With DFT (PBEsol), we obtain for HfTaB4 [P6/mmm, no. 191] a formation energy of -0.9 eV/atom.
Calculations on Hf3SSe4Te [P3m1] (-0.5% uniaxial strain along [11-20]) with LDA+SOC yield a density of states within about 0.2 eV of the Fermi level of 0.188 states/eV per atom.
Calculations on RuGe [Pm-3m, no. 221] with DFT-LDA yield a shear modulus (Hill average) of 86.80 GPa, a Young's modulus (Hill average) of 233.5 GPa, an elastic constant C11 of 459.6 GPa, an elastic constant C12 of 147.6 GPa, an elastic constant C44 of 57.35 GPa and a Poisson's ratio (Hill average) of 0.345.
With DFT (PBEsol), we obtain for ScY3Ag2 [P4/mmm, no. 123] a density of states within about 0.2 eV of the Fermi level of 1.003 states/eV per atom, a shear modulus (Hill average) of 29.92 GPa, a Young's modulus (Hill average) of 77.33 GPa, an elastic constant C11 of 97.44 GPa, an elastic constant C12 of 44.97 GPa and an elastic constant C13 of 48.99 GPa.